DFT results

compound  system  method  atomic spin population (Voronoi partitioning) [electrons]
Si  C_{Si}–Au_{Si}, charge 0, spin 1/2, about Cs symmetry, nucleus: Si with 3 Si at 2.35 Å and 1 Au at 2.52 Å, with the most spin  r2SCAN on HSE06 geometries  0.267